Computed values

amorphous In-Ga-Zn oxide (In:Ga:Zn = 2:1:1), O atom (bonded to 3 In and 1 Zn; 3.82 Å from the defect) at an O vacancy (charge +2; the missing O was bonded to 2 In and 2 Zn; nearest metals Zn at 1.8 Å, Zn at 2.1 Å, In at 2.3 Å, In at 2.7 Å and Ga at 3.3 Å); r2SCAN (remark: such values missed their lab check; a learned potential made the glass; includes a lasting rearrangement of the glass); quadrupole coupling C_Q of ¹⁷O 3.74 MHz; field-gradient asymmetry η 0.73
glassy InGaZnO4, O atom (bonded to 2 In and 1 Ga; 3.16 Å from the defect) at an O vacancy holding two H (charge +2; as one H on metal and a hydroxyl; the missing O was bonded to 1 In, 1 Ga and 1 Zn; nearest metals Zn at 1.9 Å, Ga at 2.0 Å, In at 2.5 Å, Ga at 2.7 Å and Ga at 3.1 Å); r2SCAN (remark: such values missed their lab check; a learned potential made the glass); quadrupole coupling C_Q of ¹⁷O 5.53 MHz; field-gradient asymmetry η 0.41